Calculations on tetragonal SrCa3Zr4O12 [No. 111] with DFT-r2SCAN (remark: doubtful: the cell and its end members may not have kept one structure) yield a mixing enthalpy with respect to I4/mcm SrZrO3 and I4/mcm CaZrO3 of 2.184 meV per atom.